Computed values

Crystal, Symmetry, System, Method, Remark, Result
the gas-phase oxygen transfer MoCp(CO)(NO) + N2O → MoOCp(CO)(NO) + N2, -, -, ωB97M-V//ωB97X-D3(BJ) (ωB97X-V for some structures), this method missed its lab check on transition metals' reaction enthalpies, enthalpy change from reactants to products at 298 K -296.9 kJ/mol; reaction free energy ΔG at 100 °C and 1 bar -297.9 kJ/mol; reaction free energy ΔG at 200 °C and 1 bar -298.3 kJ/mol; reaction free energy ΔG at 300 °C and 1 bar -298.7 kJ/mol; reaction free energy ΔG at 400 °C and 1 bar -299.2 kJ/mol
trimolybdenum silicide (Mo3Si), Pm-3n, "freestanding 0.78-nm-diameter nanowire oriented along the [100] direction, modeled as a periodic Mo12Si4 cell of 16 atoms", PBEsol on rescaled r²SCAN geometries, not checked against measurements, "energy per atom relative to the bulk crystal at 0 K 1.526 eV/atom; energy relative to bulk, normalised to the nominal surface area (T = 0 K) 3.30 J m-2"
wurtzite gallium mononitride, -, "N interstitial complexed with a N interstitial (N_{i}–N_{i}), charge 0, C1 symmetry, atom: one of the defect's two N, with 1 N and 2 Ga as neighbours", r2SCAN meta-GGA, -, "highest single-atom vibrational wavenumber with all other atoms frozen 1165 cm⁻¹; ν̃_E (intermediate-stiffness axis, all other atoms fixed) 745 cm⁻¹; Einstein-oscillator wavenumber ν̃_E for one atom vibrating along its axis of smallest force constant in an otherwise rigid lattice 428 cm⁻¹"
a-SiO2 (4.1 OH/nm²), -, "band of the antisymmetric Si-Cl stretch of Cl bonded to Si (the lower in wavenumber of 2 such; one mode per cell) at the reacting site after the step O-H* + SiCl4 → O-SiCl3* + HCl, cell area 1.5 nm²", DFT (PBEsol), "one small patch, and a learned potential made the glass; another conformer than in r2SCAN+rVV10; the product may have lower forms", ⟨d⟩ of the stretching bonds 2.041 Å
wurtzite Al0.75Sc0.25N with O on 6.25% of the anion sites and compensating vacancies on 2.08% of the cation sites, -, "(0001) film at -1% biaxial strain, one quasi-random Al35Sc12N45O3 cell, uniform polarization reversal through the layered hexagonal structure", DFT-LDA, not checked against measurements, polarization switching barrier 308.9 meV per formula unit; energy difference between the reversed and initial states at fixed dopant positions 9.4 meV per formula unit
Mn substituted on the Si site at the CoSi2 (fluorite) Σ9 (221)[1-10] symmetric tilt boundary, -, solute coverage of 0.79 nm⁻², r2SCAN meta-GGA, not checked against measurements, "segregation energy at the most favourable site relative to the corresponding bulk CoSi2 site, negative if bound -0.77 eV"
Ce-alloyed polar Pca2₁ HfO2 with Ce on 12.5% of cation sites, -, "(111)-oriented film at 0% epitaxial strain, biaxial, one Hf28Ce4O64 special quasirandom structure, uniform switching in which polar layers become spacers and vice versa", r2SCAN meta-GGA, not checked against measurements, "energy difference between the reversed and initial states at fixed dopant positions 6.2 meV per formula unit; ferroelectric polarization Ps along c, half of the total reversal 2P_s 46.6 μC/cm2"
Cu2O, Pn-3m, "Na on Cu's site next to interstitial H, charge +1, atom: O with 1 H at 0.98 Å, 3 Cu at 1.90 to 1.96 Å and 1 Na at 2.32 Å, 1.0 Å from the defect", PBEsol ΔSCF on r²SCAN geometries, such values missed their lab check, ΔEB(O 1s) relative to the perfect crystal 2.10 eV
reaction Al(CH3CH(CH2)CH3)3F* + ZrF3* → Al(CH3CH(CH2)CH3)2F* + Zr(CH3CH(CH2)CH3)F3* on Al-terminated D023-ZrAl3(110), -, -, harmonic transition-state theory on RPBE//rev-vdW-DF2, "the barrier may be too low, as DFT didn't follow the whole path", "base-10 logarithm of the per-site forward rate constant in s⁻¹ at 200 °C and unit coverages 2.4; base-10 logarithm of the per-site forward rate constant in s⁻¹ at 300 °C and unit coverages 3.9; base-10 logarithm of the per-site forward rate constant in s⁻¹ at 400 °C and unit coverages 4.9; log10(k_rev/s⁻¹) at 300 °C, per site at unit coverages 1.6"
"WC(0001)-W termination, bare", -, "etch step CF4(g) → CF3 (on 3 W) + F (on 1 W) (CF4 breaking its C-F bond), 0.88 nm² surface cell", transition-state theory on RPBE//r²SCAN+rVV10, not checked against measurements, log10 of the reaction rate per free site (s⁻¹) from the gas at 1 Torr and 25 °C -23.0; log10 of the reaction rate per free site (s⁻¹) from the gas at 1 Torr and 250 °C -11.4; log10 of the reaction rate per free site (s⁻¹) from the gas at 1 Torr and 600 °C -5.0
a-In-Ga-O (cation ratio In:Ga = 1:5), -, "O atom (bonded to 1 In and 2 Ga; 2.62 Å from the defect) at an O vacancy holding two H (charge 0; as two H on metals; the missing O was bonded to 1 In and 2 Ga; nearest metals Ga at 1.6 Å, Ga at 2.1 Å, In at 2.4 Å, Ga at 3.2 Å and Ga at 3.6 Å)", HSE06 on r²SCAN geometries, such values missed their lab check; a learned potential made the glass, ¹⁷O quadrupole coupling constant (C_Q) 4.89 MHz
Si(111)–SiO2 interface, -, "O atom (bonded to 2 Si at 1.62 to 1.66 Å with an angle of 135°; 3.5 Å from the defect's centre; 0.5 Å into the amorphous SiO2 from the interface) at a Si dangling bond (backed by three Si, a centre of the Pb family) (charge -1; 0.7 Å into the Si from the interface) in a stack", HSE06 ΔSCF, atoms' shifts narrowly missed their lab check; one small model of the interface, O 1s CLS vs. the same atom with the defect absent -0.49 eV